Q: What does r²SCAN+rVV10 give for NaCaAcCl6 in P-31c?
A: The volume is 29 Å³/atom.